Simulation summary

Q: What does r2SCAN+rVV10 give for monoclinic Ba6P3ICl2 (space group C2/m)?
A: The quadrupole coupling size (Cl) is 1.15 MHz and the highest NQR line (Cl) is 0.596 MHz.

Task: estimate the r²SCAN result for Y4MgPd (space group F-43m).
Answer: calculated band gap 0.00 eV

Q: What does r²SCAN give for Rh2ZrSb (space group P63/mmc)?
A: The field gradient Vzz (Sb) is 15.6 ×10²¹ V/m², the field gradient's asymmetry (Sb) is 0.00, the quadrupole coupling size (Sb) is 205 MHz and the highest NQR line (Sb) is 61.5 MHz.

Task: estimate the HSE result for monoclinic ZrNa2GeSe4 (space group P2/m).
Answer: calculated band gap 0.73 eV